InN (indium mononitride) (space group P6_3/mmc); GFN1-xTB (tight binding); ΔE relative to the WZ phase 362.1 meV atom⁻¹
GaN (gallium mononitride) (space group P6_3/mmc); PBEsol (remark: doubtful: it includes the strain energy of another functional's geometry); ΔE relative to the WZ phase 573.3 meV atom⁻¹
rock salt aluminium nitride; PBE (remark: doubtful: it includes the strain energy of another functional's geometry); ΔE relative to the WZ phase 169.9 meV atom⁻¹
CdS (space group P-6m2); r²SCAN+D3(BJ); ΔE relative to the WZ phase 276.0 meV atom⁻¹